We ran HSE06 ΔSCF on r²SCAN+rVV10 geometries on an O atom (bonded to C, and to Si of the surface; accepting an H bond from O) of intact adsorbed hexafluoroacetylacetone (enol) on bare β-Si3N4(0001) (coverage 0.67 per nm²) (remark: its lab check passed, but had no case like this; the surface is metastable, as it has a lower form; at best metastable, as a reacted form is lower) and found that its core-level O 1s binding energy (from the vacuum level of the adsorbate-free surface, calibrated to one measured line) is 538.16 eV.